Compound  Space group  Functional  Enthalpy of formation [eV atom⁻¹]
Sr3Ga2SnPb  Imm2  PET-OMAD-S (machine-learned potential)  -0.58